Task: estimate the GGA-PBEsol result for Se substituting for P (Se_P) in Rh4SiP [#166] (substitution level 1/4).
Answer: substitution energy E_sub 1.78 eV

Task: estimate the MS1 result for Rh substituting for Co in SrIrCoSi2 [I-4m2] (1 in 5) (remark: doubtful: it includes the strain energy of another functional's geometry).
Answer: substitution energy E_sub -1.18 eV

Task: estimate the GGA-PBEsol result for a neutral Ca vacancy (V_Ca) (next to 1 Ga and 7 Zn) in Ca6Zn5Ga [#65] (36-atom supercell).
Answer: DOS within ~0.4 eV of EF 0.622 states/eV per atom

Q: What does TASK give for a neutral Cu vacancy (V_Cu) in TiCuAl4 [#139] (24-atom supercell)?
A: The DOS within ~0.4 eV of EF is 0.683 states/eV per atom.

Q: What does HSE give for Mn substituting for Ti (Mn_Ti) in Sn2TiO4 [#135] (substitution level 1/4) (remark: doubtful: it includes the strain energy of another functional's geometry)?
A: The substitution energy E_sub is 4.91 eV.

Task: estimate the TM result for a neutral Cd vacancy (V_Cd) in CdHgZn2Se4 [#25] (32-atom cell, μi = μi(pure element)) (remark: doubtful: it includes the strain energy of another functional's geometry).
Answer: E_f 2.87 eV

Q: What does PBEsol+DMFT give for Mn2Ni12AlCd [#139]?
A: The long-time d-shell moment in the paramagnet (maximum over sites) is 3.410 μ_B and the largest instantaneous d-electron local moment is 3.604 μ_B.

Q: What does vdW-DF3-opt1 give for the (001) surface of V3Ru [Cmcm] (8.4 Å film) (remark: doubtful: it includes the strain energy of another functional's geometry)?
A: The surface energy γ is 3.15 J/m2.

Task: estimate the SOGGA result for a neutral Ga vacancy (V_Ga) (site 3 of 4) in ordered In0.2Ga0.8N [#8] (30-atom cell, μi = μi(pure element)) (remark: doubtful: it includes the strain energy of another functional's geometry).
Answer: E_f 7.50 eV

Task: estimate the GGA-PBEsol result for NpS2 [#129].
Answer: magnetic moment 1.17 μB/atom

Q: What does r²SCAN give for CdMg3Zn2O6 [#8]?
A: The average nearest-neighbor distance around Zn (CN = 4) is 1.992 Å and the average nearest-neighbor distance around Mg (CN = 4) is 1.979 Å.

Q: What does r²SCAN give for a (110) slab of Ti4AuZn [#123] (thickness t = 4.2 Å)?
A: The vacuum work function is 4.10 eV.

Q: What does vdW-DF3-opt2 give for a 2D form of InSb3STe5 [#8] (1 layer thick) (remark: doubtful)?
A: The electron affinity χ is 4.89 eV.

Q: What does GGA-PBEsol give for a neutral Se vacancy (V_Se) (next to 3 As) in a sheet of BiAsSe3 (45-atom cell, μi = μi(pure element)) (remark: doubtful)?
A: The E_f is 1.57 eV.

Q: What does SCAN+rVV10 give for Ta5W4Ru [#123] (remark: doubtful: it includes the strain energy of another functional's geometry)?
A: The E_f is -0.20 eV atom⁻¹.

Q: What does PET-MAD-S 1.6 (machine-learned potential) give for a (001) slab of LaYGe3 [#63] (thickness t = 6.0 Å)?
A: The surface energy γ is 0.99 J/m2.

Q: What does vdW-DF give for a (110) slab of WPt5Cu4 [#123] (thickness t = 7.8 Å)?
A: The DOS within ~0.2 eV of EF is 0.621 states/eV per atom.

Q: What does HSE give for Ni substituting for Pt (Ni_Pt) (site 3 of 3) in Sr2CaPt4Ga3 [#21] (substitution level 1/12)?
A: The DOS within ~0.4 eV of EF is 0.389 states/eV per atom.

Task: estimate the r2SCAN+rVV10 result for a neutral N interstitial (N_i) in Al5N4P [#119] (50-atom cell, μi = μi(pure element)).
Answer: E_f -0.18 eV

Q: What does rVV10 give for a 2D form of SnPO3F [#14] (thickness of 2 layers)?
A: The E_vac − E_VBM is 6.83 eV.

Q: What does optB88-vdW give for the (100) surface of HfTi2Al2 [P4/mbm] (7.4 Å film)?
A: The calculated E_gap is 0.00 eV.

Q: What does AM05 give for Hf substituting for Y in double perovskite Ba2YSbO6 [Fm-3m] (1 in 4) (remark: doubtful)?
A: The net spin magnetization integrated over the cell is 0.004 μ_B and the highest spin magnetic moment among all atomic sites is 0.000 μ_B.

Task: estimate the GGA-PBEsol result for the (010) surface of SrCaO4 [C2/m] (4.7 Å film).
Answer: E_vac − E_VBM 3.69 eV

Task: estimate the r²SCAN result for Se substituting for B in Pt2B [P63/mmc] (1 in 8).
Answer: DOS within ~0.4 eV of EF 0.422 states/eV per atom